Calculated properties

trigonal PtC [P312]
functional: r2SCAN+rVV10
average volume per atom: 12 Å3/atom

tetragonal Mg₅Ni₂RuO₈ [I4/mmm]
functional: r²SCAN
average volume per atom: 9 Å3/atom

rhombohedral CdTlAs [R3̄m]
functional: r²SCAN
average volume per atom: 28 Å3/atom

YMgAuO3 [C2/m]
functional: r²SCAN
average volume per atom: 16 Å3/atom

orthorhombic LaGa₃O₆ [Pnma]
functional: r²SCAN
average volume per atom: 13 Å3/atom

monoclinic YAg₂ScO₄ [P2₁/m]
functional: r²SCAN
average volume per atom: 15 Å3/atom

In3C2 [P4/mmm]
functional: r²SCAN
average volume per atom: 22 Å3/atom

Ba8MgCdSc2Ru2Mo2O24 [Pmm2]
functional: r2SCAN+U+rVV10
average volume per atom: 14 Å3/atom